Computed values

r²SCAN with spin–orbit coupling run on Cs2CuF6 in I4/mmm finished: Cu orbital moment for magnetization along the c axis = 0.051 μ_B, Cu orbital moment for magnetization along the a axis = 0.016 μ_B
r²SCAN+U run on LaW4O12 in Im-3m finished: real permittivity ε′ at 633 nm = -1.8, dielectric loss factor ε″ at 633 nm wavelength = 0.41